First-principles data

Calculations on a slab cut parallel to the (0001) plane of Rh2In3 (approximately 11 Å thick) with SCAN+rVV10 yield a computed electronic band gap of 0.00 eV.

Calculations on a (110)-oriented surface of cubic TiTaMoRh [F-43m, No. 216] (film thickness 8.8 Å) with DFT-PBEsol yield a surface energy γ of 2.76 J/m^2.